When the (11-20) face of trigonal Al3InAs4 (P3m1) (4.1 Å film) is calculated with HSE06 hybrid DFT, the electron affinity χ is 3.42 eV.

When Ni substituting for Co in a sheet of AuCoF6 (1 in 4) is calculated with vdW-DF-cx, the electron affinity χ is 7.66 eV.